MgAl2S2Se2 [C2], on the lattice of MgGa2S2Se2
functional: GGA-PBEsol
computed smallest direct gap: 2.897 eV

Al2AsN [P-4m2]
functional: SevenNet-l3i5 (machine-learned potential)
remark: doubtful: it relaxed to a cell whose proportions differ from the given one's by over 8%
volume: 15.9 Å³/atom

α-ZrSi [Pnma]
functional: AM05
density of states within about 0.2 eV of the Fermi level: 0.272 states/eV per atom

WMo3Te8 [Imm2]
functional: r²SCAN+rVV10
remark: doubtful
hole mass (harmonic mean over directions): 1.363 m_e

MgZr2O5 [Cmcm], -1.5% biaxial strain in the (001) plane
functional: rigid-ion Morse (force field)
volume: 13.5 Å³/atom

ST12 Ge
functional: GFN1-xTB (tight binding)
shear modulus (Hill average): 38.37 GPa
Young's modulus (Hill average): 94.62 GPa
energy relative to the P63/mmc structure: 145.0 meV/atom
Poisson's ratio (Hill average): 0.233
Vickers hardness (empirical estimate): 5.793 GPa
lab value: Ge (Fd-3m): Young's modulus 132 GPa, Poisson's ratio 0.28, microindentation hardness 800 kgf/mm² (single crystal); Ge (diamond cubic, Fd-3m): shear modulus 52 GPa (300 K, square root of c44(c11-c12)/2 from single-crystal constants)

NiBi2 [C2/m], -2.4% biaxial strain in the (001) plane, other dimensions held
functional: GGA-PBE
mean distance to the nearest neighbour: 2.683 Å
shortest distance from Ni to its first shell of neighbours: 2.597 Å
longest distance from Ni to its first shell of neighbours: 2.929 Å

Sn3As4 [P-43m]
functional: r²SCAN+SOC
computed smallest direct gap: 0.784 eV

Fe2Zn2OF6 [Fd-3m]
functional: PBE+U
largest spin moment on one atom: 3.780 μB

Cu3AsSe4 [I-42m], +1% biaxial strain in the (001) plane
functional: r2SCAN meta-GGA
lattice constant a: 5.621 Å
lattice constant c: 10.92 Å
density: 5.598 g/cm³
mean distance to the nearest neighbour: 2.398 Å
shortest distance from Cu to its first shell of neighbours: 2.386 Å
longest distance from Cu to its first shell of neighbours: 2.415 Å
lab value: unstrained Cu3AsSe4 (I-42m): density 5.61 g/cm³; unstrained Cu3AsSe4 (tetragonal, sphalerite-like, I-42m): a = 5.57, c = 10.957 Å

Ni6GaBi [Pmm2], +3% biaxial strain in the (010) plane
functional: GGA-PBE
energy relative to the unstrained cell: 15.48 meV/atom
mean in-plane stress, positive in tension: 6.596 GPa

Li2BiNbO6 [Fm-3m]
functional: HSE03
computed smallest direct gap: 2.224 eV

NaMgBO3 [C2/c], +1% uniaxial strain along [100]
functional: GGA-PBEsol
remark: doubtful
hole mass (harmonic mean over directions): 1.579 m_e

HfTi2CN2 [P3m1]
functional: GGA-PBEsol
density: 8.475 g/cm³
mean distance to the nearest neighbour: 2.152 Å
lattice constant a: 3.082 Å
lattice constant c: 7.484 Å
mean distance from the Ti site to its 6 nearest neighbours: 2.147 Å

V2MnFe [P4/mmm]
functional: r2SCAN meta-GGA
remark: doubtful
density of states within about 0.2 eV of the Fermi level: 0.728 states/eV per atom
mean Fermi velocity: 3.058 10⁵ m/s
spin polarisation near the Fermi level: 42.71 %
largest spin moment on one atom: 1.718 μB

K2W3O9 [P-3m1], -1.5% uniaxial strain along [11-20]
functional: GGA-PBEsol
mean transverse strain: 0.439 %